DFT results

Crystal & Space group & Method & Unscreened intraband plasma energy [eV] & Unscreened plasma energy (minimum over polarisation directions) [eV] & Lowest volume plasmon energy Ep [eV] & Plasmonic figure of merit −ε′/ε″ at 633 nm & Total solar absorptance of an opaque surface [%] & Visible light transmittance of a 10 nm film [%] \\
\hline
CaYbZn₄ & Imm2 & DFT-r2SCAN & 3.92 & 3.63 & 12.22 & 0.55 & 31 & 26 \\